DFT results

LaAuGa in Imm2, #44
functional: DFT (r2SCAN)
La 5d PDOS at E_F (states/eV/La atom): 0.69
La 4f PDOS at E_F (states/eV/La atom): 0.076
Au 5d PDOS at E_F (states/eV/Au atom): 0.038
Ga 4s PDOS at E_F (states/eV/Ga atom): 0.019
Ga 4p PDOS at E_F (states/eV/Ga atom): 0.22

YMgRh4Ga2 in P4/mmm
functional: DFT (r2SCAN)
Y 4d PDOS at E_F (states/eV/Y atom): 0.17
Rh 4d PDOS at E_F (states/eV/Rh atom): 0.30
Ga 4s PDOS at E_F (states/eV/Ga atom): 0.042
Ga 4p PDOS at E_F (states/eV/Ga atom): 0.20

La2Rh3InAs4 in P-4m2, #115
functional: DFT (r2SCAN)
La 5d PDOS at E_F (states/eV/La atom): 0.30
La 4f PDOS at E_F (states/eV/La atom): 0.092
Rh 4d PDOS at E_F (states/eV/Rh atom): 0.47
In 5s PDOS at E_F (states/eV/In atom): 0.086
In 5p PDOS at E_F (states/eV/In atom): 0.10
As 4s PDOS at E_F (states/eV/As atom): 0.050

Ca3YS4 in Pmmm, #47
functional: DFT (r2SCAN)
Ca 3d PDOS at E_F (states/eV/Ca atom): 0.23
Y 4d PDOS at E_F (states/eV/Y atom): 0.98
S 3p PDOS at E_F (states/eV/S atom): 0.039

Gd2MgGe2 in P4/mbm, #127
functional: DFT (r2SCAN)
Gd 5d PDOS at E_F (states/eV/Gd atom): 0.33
Gd 4f PDOS at E_F (states/eV/Gd atom): 0.013
Ge 4s PDOS at E_F (states/eV/Ge atom): 0.003
Ge 4p PDOS at E_F (states/eV/Ge atom): 0.11

Sr2Ni2Zn15 in R-3m, #166
functional: DFT (r2SCAN)
Sr 4d PDOS at E_F (states/eV/Sr atom): 0.67
Ni 3d PDOS at E_F (states/eV/Ni atom): 0.57
Zn 3d PDOS at E_F (states/eV/Zn atom): 0.007

ordered Zr2In0.5Al0.5C in P-6m2, #187
functional: DFT (r2SCAN)
Zr 4d PDOS at E_F (states/eV/Zr atom): 0.43
In 5s PDOS at E_F (states/eV/In atom): 0.032
In 5p PDOS at E_F (states/eV/In atom): 0.12
Al 3p PDOS at E_F (states/eV/Al atom): 0.13
C 2p PDOS at E_F (states/eV/C atom): 0.032

ScMg2Ag in F-43m, #216
functional: DFT (r2SCAN)
Sc 3d PDOS at E_F (states/eV/Sc atom): 1.34
Ag 4d PDOS at E_F (states/eV/Ag atom): 0.041

La2TiCuAs2O2 in P-4m2
functional: DFT (r2SCAN)
O 2p PDOS at E_F (states/eV/O atom): 0.012

HfMnRuRh in F-43m, #216
functional: DFT (r2SCAN)
Hf 5d PDOS at E_F (states/eV/Hf atom): 0.47
Mn 3d PDOS at E_F (states/eV/Mn atom): 0.27
Ru 4d PDOS at E_F (states/eV/Ru atom): 0.57
Rh 4d PDOS at E_F (states/eV/Rh atom): 0.31

Ag5Zn8 in I-43m, #217
functional: DFT (r2SCAN)
Ag 4d PDOS at E_F (states/eV/Ag atom): 0.018
Zn 3d PDOS at E_F (states/eV/Zn atom): 0.002

UIrPt4 in F-43m
functional: DFT (r2SCAN)
U 6d PDOS at E_F (states/eV/U atom): 0.18
U 5f PDOS at E_F (states/eV/U atom): 1.98
Ir 5d PDOS at E_F (states/eV/Ir atom): 1.27
Pt 5d PDOS at E_F (states/eV/Pt atom): 0.37

Hf2CrAl3 in P63/mmc
functional: DFT (r2SCAN)
Hf 5d PDOS at E_F (states/eV/Hf atom): 0.62
Cr 3d PDOS at E_F (states/eV/Cr atom): 0.75
Al 3p PDOS at E_F (states/eV/Al atom): 0.14

HfPd2Zn in I4/mmm, #139
functional: DFT (r2SCAN)
Hf 5d PDOS at E_F (states/eV/Hf atom): 0.35
Pd 4d PDOS at E_F (states/eV/Pd atom): 0.16
Zn 3d PDOS at E_F (states/eV/Zn atom): 0.004

CaRhZn4 in Pmma, #51
functional: DFT (r2SCAN)
Ca 3d PDOS at E_F (states/eV/Ca atom): 0.38
Rh 4d PDOS at E_F (states/eV/Rh atom): 0.37
Zn 3d PDOS at E_F (states/eV/Zn atom): 0.007

Au5Al in Cmmm, #65
functional: DFT (r2SCAN)
Au 5d PDOS at E_F (states/eV/Au atom): 0.089
Al 3p PDOS at E_F (states/eV/Al atom): 0.41

YNiIrGe2 in I-4m2, #119
functional: DFT (r2SCAN)
Y 4d PDOS at E_F (states/eV/Y atom): 0.49
Ni 3d PDOS at E_F (states/eV/Ni atom): 0.34
Ir 5d PDOS at E_F (states/eV/Ir atom): 0.38
Ge 4s PDOS at E_F (states/eV/Ge atom): 0.027
Ge 4p PDOS at E_F (states/eV/Ge atom): 0.18

Fe13O14 in R-3
functional: r2SCAN+U
Fe 3d PDOS at E_F (states/eV/Fe atom): 0.85
O 2p PDOS at E_F (states/eV/O atom): 0.083

Ag6Zn2Al in C2/c
functional: DFT (r2SCAN)
Ag 4d PDOS at E_F (states/eV/Ag atom): 0.040
Zn 3d PDOS at E_F (states/eV/Zn atom): 0.004
Al 3p PDOS at E_F (states/eV/Al atom): 0.41

La2PtSn4 in Amm2, #38
functional: DFT (r2SCAN)
La 5d PDOS at E_F (states/eV/La atom): 0.48
La 4f PDOS at E_F (states/eV/La atom): 0.088
Pt 5d PDOS at E_F (states/eV/Pt atom): 0.22
Sn 5s PDOS at E_F (states/eV/Sn atom): 0.037
Sn 5p PDOS at E_F (states/eV/Sn atom): 0.28

Ba2Pt3AuIn4 in P-4m2
functional: DFT (r2SCAN)
Ba 5d PDOS at E_F (states/eV/Ba atom): 0.51
Pt 5d PDOS at E_F (states/eV/Pt atom): 0.23
Au 5d PDOS at E_F (states/eV/Au atom): 0.077
In 5s PDOS at E_F (states/eV/In atom): 0.075
In 5p PDOS at E_F (states/eV/In atom): 0.59

Hf3PdPt12 in P4/mmm, #123
functional: DFT (r2SCAN)
Hf 5d PDOS at E_F (states/eV/Hf atom): 0.20
Pd 4d PDOS at E_F (states/eV/Pd atom): 1.17
Pt 5d PDOS at E_F (states/eV/Pt atom): 0.61

Hf2ZrTaN4 in P2/m, #10
functional: DFT (r2SCAN)
Hf 5d PDOS at E_F (states/eV/Hf atom): 0.36
Zr 4d PDOS at E_F (states/eV/Zr atom): 0.54
Ta 5d PDOS at E_F (states/eV/Ta atom): 0.88
N 2p PDOS at E_F (states/eV/N atom): 0.12

Sr2MgAu in Amm2, #38
functional: DFT (r2SCAN)
Sr 4d PDOS at E_F (states/eV/Sr atom): 0.75
Au 5d PDOS at E_F (states/eV/Au atom): 0.038

Ba2Ag4Zn3Al in P-4m2, #115
functional: DFT (r2SCAN)
Ba 5d PDOS at E_F (states/eV/Ba atom): 0.70
Ag 4d PDOS at E_F (states/eV/Ag atom): 0.035
Zn 3d PDOS at E_F (states/eV/Zn atom): 0.005
Al 3p PDOS at E_F (states/eV/Al atom): 0.91

Ni2TiSi in P63/mmc, #194
functional: DFT (r2SCAN)
Ni 3d PDOS at E_F (states/eV/Ni atom): 0.68
Ti 3d PDOS at E_F (states/eV/Ti atom): 1.10
Si 3p PDOS at E_F (states/eV/Si atom): 0.39

CaIr2Ge4 in Pnma, #62
functional: DFT (r2SCAN)
Ca 3d PDOS at E_F (states/eV/Ca atom): 0.17
Ir 5d PDOS at E_F (states/eV/Ir atom): 0.28
Ge 4s PDOS at E_F (states/eV/Ge atom): 0.045
Ge 4p PDOS at E_F (states/eV/Ge atom): 0.22

ordered Sr3In1.5Al0.5 in P21/m, #11
functional: DFT (r2SCAN)
Sr 4d PDOS at E_F (states/eV/Sr atom): 0.24
In 5s PDOS at E_F (states/eV/In atom): 0.014
In 5p PDOS at E_F (states/eV/In atom): 0.23
Al 3p PDOS at E_F (states/eV/Al atom): 0.64

PdSbO4 in I41md, #109
functional: DFT (r2SCAN)
Pd 4d PDOS at E_F (states/eV/Pd atom): 0.31
Sb 5s PDOS at E_F (states/eV/Sb atom): 0.003
Sb 5p PDOS at E_F (states/eV/Sb atom): 0.012
O 2p PDOS at E_F (states/eV/O atom): 0.079

BaCu2Zn5 in Immm, #71
functional: DFT (r2SCAN)
Ba 5d PDOS at E_F (states/eV/Ba atom): 1.00
Cu 3d PDOS at E_F (states/eV/Cu atom): 0.071
Zn 3d PDOS at E_F (states/eV/Zn atom): 0.007

Nb2Co3Pt2 in C2/m
functional: DFT (r2SCAN)
Nb 4d PDOS at E_F (states/eV/Nb atom): 0.61
Co 3d PDOS at E_F (states/eV/Co atom): 0.73
Pt 5d PDOS at E_F (states/eV/Pt atom): 0.23

ordered ScTiGe0.5Si0.5 in P4mm, #99
functional: DFT (r2SCAN)
Sc 3d PDOS at E_F (states/eV/Sc atom): 0.59
Ti 3d PDOS at E_F (states/eV/Ti atom): 0.56
Ge 4s PDOS at E_F (states/eV/Ge atom): 0.003
Ge 4p PDOS at E_F (states/eV/Ge atom): 0.070
Si 3p PDOS at E_F (states/eV/Si atom): 0.069